Computed values

formula  symmetry  functional  Debye temperature derived from elastic moduli [K]
MoV₁₁  Immm, no. 71  GGA-PBEsol  365.2
Ni₄AuRuSi₆  Pmm2, no. 25  r²SCAN  461.3
AuNb  P4/mmm, no. 123  r²SCAN  288.2
Cr5Al  C2/m  r²SCAN  622.9